Simulation summary

a-InZnO (In:Zn = 1:2), In atom (bonded to 5 O; to 6 O without the defect; 2.39 Å from the defect) at an O vacancy (charge +2; the missing O was bonded to 2 In and 2 Zn; nearest metals Zn at 2.1 Å, Zn at 2.3 Å, In at 2.4 Å, In at 2.4 Å and Zn at 2.8 Å)
functional: r²SCAN
remark: such values missed their lab check, which had only other elements; a learned potential made the glass; includes a lasting rearrangement of the glass
¹¹⁵In quadrupolar coupling constant C_Q: 276 MHz
EFG tensor asymmetry: 0.24

a-InZnO (In:Zn = 5:1), In atom (bonded to 5 O; 3.91 Å from the defect) at interstitial H (charge +1; as a hydroxyl; nearest metals In at 2.6 Å, In at 2.8 Å, In at 2.9 Å, In at 2.9 Å and In at 3.1 Å)
functional: LAK on r2SCAN geometries
remark: such values missed their lab check, which had only other elements; a learned potential made the glass
¹¹⁵In quadrupolar coupling constant C_Q: 235 MHz

a-InGaO (In:Ga = 2:1), In atom (bonded to 6 O; 3.52 Å from the defect) at an O vacancy holding two H (charge 0; as two H on metals; the missing O was bonded to 2 In and 2 Ga; nearest metals Ga at 2.0 Å, Ga at 2.0 Å, In at 2.6 Å, In at 2.6 Å and Ga at 3.5 Å)
functional: LAK on r2SCAN geometries
remark: such values missed their lab check, which had only other elements; a learned potential made the glass
¹¹⁵In quadrupolar coupling constant C_Q: -250 MHz

amorphous-phase In2O3, In atom (neighbours O at 2.13, 2.18, 2.22, 2.40 and 2.44 Å; H at 1.81 Å; nearest metal In at 3.05 Å; 1.81 Å from the defect) at interstitial H (charge -1; as H on metal; nearest metals In at 1.8 Å, In at 2.0 Å, In at 2.9 Å, In at 3.1 Å and In at 3.1 Å)
functional: HSE06 on r2SCAN geometries
remark: such values missed their lab check, which had only other elements; a learned potential made the glass; usually not the lowest form at this charge; includes a lasting rearrangement of the glass
¹¹⁵In quadrupolar coupling constant C_Q: -341 MHz
EFG tensor asymmetry: 0.83